crystal & system & method & remark & result \\
\hline
non-crystalline Ga-Zn oxide of metal composition Ga:Zn = 1:1 & hydroxyl's O at interstitial H (charge +1) & r2SCAN with half a core hole & such values missed their lab check; a learned potential made the glass; some sites include a lasting rearrangement of the glass & mean O K-edge absorption onset over 32 sites (cross-section threshold 0.25 Mb, 1 eV broadening, calibrated to the measured ZnO peak) 534.10 eV; O K-edge onset (σ = 0.25 Mb, 1 eV broadening, calibrated to expt. ZnO peak, min. of 32 sites) 533.19 eV; maximum O K-edge absorption onset over 32 sites (cross-section threshold 0.25 Mb, 1 eV broadening, calibrated to the measured ZnO peak) 534.73 eV; 1σ spread in the O K-edge onset energy across 32 sites 0.33 eV; onset energy E$_{onset}$ of the O K absorption edge at 0.25 Mb (average of the 6 sites with a first coordination shell of 2 Ga, 1 eV broadening, calibrated against the measured ZnO peak) 534.19 eV; average O K-edge NEXAFS onset energy (12 sites each bonded to 1 Ga and 1 Zn, 0.25 Mb cross-section criterion, 1 eV broadening, aligned using the experimental ZnO peak) 534.16 eV \\
amorphous In-Ga-Zn-O (In:Ga:Zn = 1:3:2) & O atom (neighbours Ga at 1.86 Å (which has 4 O), Zn at 1.94 Å (4 O), In at 2.14 Å (5 O)), sample 5, generated by quenching, no defect introduced, smeared by 1 eV, energy axis anchored to the peak position measured for ZnO & r2SCAN with half a core hole & such values missed their lab check; a learned potential made the glass & O K-edge XANES onset energy at σ = 0.25 Mb 531.93 eV; normalized first moment of the O K-edge XAS spectrum over 528–548 eV 538.73 eV; energy position of peak 1 of 3 in the O K-edge X-ray absorption near-edge structure 535.3 eV; hν at the 2nd of 3 O K-edge absorption maxima 537.8 eV; energy of the 3rd of 3 peaks in the O K-edge XAS spectrum 543.6 eV \\
non-crystalline Ga-Zn oxide of metal composition Ga:Zn = 2:1 & O atom (neighbours Ga at 1.81 Å (which has 4 O), Zn at 1.91 Å (4 O), Zn at 1.94 Å (4 O)), sample 1, generated by quenching, no defect introduced, smeared by 1 eV, energy axis anchored to the peak position measured for ZnO & r2SCAN with a full core hole & such values missed their lab check; a learned potential made the glass & O K-edge XANES onset energy at σ = 0.25 Mb 532.44 eV; normalized first moment of the O K-edge XAS spectrum over 528–548 eV 538.70 eV; energy position of peak 1 of 3 in the O K-edge X-ray absorption near-edge structure 534.9 eV; hν at the 2nd of 3 O K-edge absorption maxima 536.9 eV; energy of the 3rd of 3 peaks in the O K-edge XAS spectrum 545.8 eV \\
non-crystalline In-Zn oxide of metal composition In:Zn = 1:5 & O atom (neighbours Zn at 1.88 Å (which has 4 O), Zn at 1.90 Å (4 O), Zn at 1.94 Å (4 O)), sample 6, generated by quenching, no defect introduced, smeared by 1 eV, energy axis anchored to the peak position measured for ZnO & r2SCAN with a full core hole & such values missed their lab check; a learned potential made the glass & O K-edge XANES onset energy at σ = 0.25 Mb 531.53 eV; normalized first moment of the O K-edge XAS spectrum over 528–548 eV 538.53 eV; energy position of peak 1 of 3 in the O K-edge X-ray absorption near-edge structure 534.7 eV; hν at the 2nd of 3 O K-edge absorption maxima 537.6 eV; energy of the 3rd of 3 peaks in the O K-edge XAS spectrum 540.2 eV \\
amorphous In-Ga-Zn-O (In:Ga:Zn = 1:2:1) & O atom (neighbours Ga at 1.84 Å (which has 4 O), Ga at 1.90 Å (5 O), In at 2.39 Å (5 O)), sample 6, generated by quenching, no defect introduced, smeared by 1 eV, energy axis anchored to the peak position measured for ZnO & LAK with a full core hole on r2SCAN geometries & such values missed their lab check; a learned potential made the glass & O K-edge XANES onset energy at σ = 0.25 Mb 531.75 eV; normalized first moment of the O K-edge XAS spectrum over 528–548 eV 538.33 eV; energy position of peak 1 of 2 in the O K-edge X-ray absorption near-edge structure 535.0 eV; hν at the 2nd of 2 O K-edge absorption maxima 543.7 eV \\
non-crystalline In-Ga oxide of metal composition In:Ga = 1:5 & O atom (neighbours Ga at 1.89 Å (which has 5 O), Ga at 1.95 Å (6 O), Ga at 2.02 Å (5 O)), sample 8, generated by quenching, no defect introduced, smeared by 1 eV, energy axis anchored to the peak position measured for ZnO & r2SCAN with a full core hole & such values missed their lab check; a learned potential made the glass & O K-edge XANES onset energy at σ = 0.25 Mb 532.14 eV; normalized first moment of the O K-edge XAS spectrum over 528–548 eV 538.81 eV; energy position of peak 1 of 4 in the O K-edge X-ray absorption near-edge structure 534.1 eV; hν at the 2nd of 4 O K-edge absorption maxima 536.7 eV; energy of the 3rd of 4 peaks in the O K-edge XAS spectrum 539.1 eV; E$_{peak}$ (O K-edge XAS, peak 4 of 4) 544.5 eV \\
amorphous In-Ga-Zn-O (In:Ga:Zn = 2:1:3) & O atom (neighbours Zn at 2.02 Å (which has 5 O), Ga at 2.07 Å (5 O), In at 2.15 Å (5 O), In at 2.25 Å (6 O)), sample 2, generated by quenching, no defect introduced, smeared by 1 eV, energy axis anchored to the peak position measured for ZnO & LAK with a full core hole on r2SCAN geometries & such values missed their lab check; a learned potential made the glass & O K-edge XANES onset energy at σ = 0.25 Mb 531.74 eV; normalized first moment of the O K-edge XAS spectrum over 528–548 eV 538.32 eV; energy position of peak 1 of 3 in the O K-edge X-ray absorption near-edge structure 534.5 eV; hν at the 2nd of 3 O K-edge absorption maxima 537.9 eV; energy of the 3rd of 3 peaks in the O K-edge XAS spectrum 541.3 eV \\
non-crystalline In-Ga oxide of metal composition In:Ga = 1:1 & O atom (neighbours Ga at 1.91 Å (which has 5 O), In at 2.08 Å (5 O), In at 2.13 Å (5 O)), sample 5, generated by quenching, no defect introduced, smeared by 1 eV, energy axis anchored to the peak position measured for ZnO & r2SCAN with half a core hole & such values missed their lab check; a learned potential made the glass & O K-edge XANES onset energy at σ = 0.25 Mb 531.41 eV; normalized first moment of the O K-edge XAS spectrum over 528–548 eV 538.84 eV; energy position of peak 1 of 3 in the O K-edge X-ray absorption near-edge structure 533.0 eV; hν at the 2nd of 3 O K-edge absorption maxima 535.6 eV; energy of the 3rd of 3 peaks in the O K-edge XAS spectrum 540.9 eV \\
amorphous In-Ga-Zn oxide (In:Ga:Zn = 5:1:6) & O atom (neighbours Ga at 1.82 Å (which has 5 O), Zn at 1.94 Å (4 O), In at 2.10 Å (6 O)), defect-free, quenched sample 6, 1 eV broadening, energy scale calibrated to ZnO's measured peak & LAK with a full core hole on r2SCAN geometries & such values missed their lab check; a learned potential made the glass & O K-edge XANES onset energy at σ = 0.25 Mb 532.20 eV; normalized first moment of the O K-edge XAS spectrum over 528–548 eV 538.45 eV; energy position of peak 1 of 2 in the O K-edge X-ray absorption near-edge structure 534.2 eV; hν at the 2nd of 2 O K-edge absorption maxima 539.1 eV \\
amorphous In-Ga-Zn-O (In:Ga:Zn = 2:1:2) & O atom (neighbours Zn at 1.96 Å (which has 5 O), Zn at 1.99 Å (5 O), In at 2.11 Å (6 O), In at 2.25 Å (6 O)), sample 7, generated by quenching, no defect introduced, smeared by 1 eV, energy axis anchored to the peak position measured for ZnO & r2SCAN with half a core hole & such values missed their lab check; a learned potential made the glass & O K-edge XANES onset energy at σ = 0.25 Mb 531.77 eV; normalized first moment of the O K-edge XAS spectrum over 528–548 eV 539.04 eV; energy position of peak 1 of 4 in the O K-edge X-ray absorption near-edge structure 533.3 eV; hν at the 2nd of 4 O K-edge absorption maxima 536.5 eV; energy of the 3rd of 4 peaks in the O K-edge XAS spectrum 540.0 eV; E$_{peak}$ (O K-edge XAS, peak 4 of 4) 545.6 eV \\
non-crystalline In-Ga oxide of metal composition In:Ga = 1:2 & O atom (neighbours In at 2.12 Å (which has 5 O), In at 2.12 Å (6 O), Ga at 2.13 Å (5 O), In at 2.20 Å (6 O)), sample 5, generated by quenching, no defect introduced, smeared by 1 eV, energy axis anchored to the peak position measured for ZnO & LAK with a full core hole on r2SCAN geometries & such values missed their lab check; a learned potential made the glass & O K-edge XANES onset energy at σ = 0.25 Mb 531.57 eV; normalized first moment of the O K-edge XAS spectrum over 528–548 eV 538.54 eV; energy position of peak 1 of 4 in the O K-edge X-ray absorption near-edge structure 533.0 eV; hν at the 2nd of 4 O K-edge absorption maxima 535.7 eV; energy of the 3rd of 4 peaks in the O K-edge XAS spectrum 537.7 eV; E$_{peak}$ (O K-edge XAS, peak 4 of 4) 540.6 eV \\
amorphous InGaZnO4 of low density (5.24 g/cm³) & O atom (neighbours Ga at 1.82 Å (which has 4 O), Ga at 1.85 Å (4 O), Zn at 1.94 Å (4 O)), defect-free, quenched sample 7, 1 eV broadening, energy scale calibrated to ZnO's measured peak & r2SCAN with a full core hole & such values missed their lab check; a learned potential made the glass & O K-edge XANES onset energy at σ = 0.25 Mb 532.79 eV; normalized first moment of the O K-edge XAS spectrum over 528–548 eV 538.64 eV; energy position of peak 1 of 2 in the O K-edge X-ray absorption near-edge structure 535.2 eV; hν at the 2nd of 2 O K-edge absorption maxima 538.3 eV \\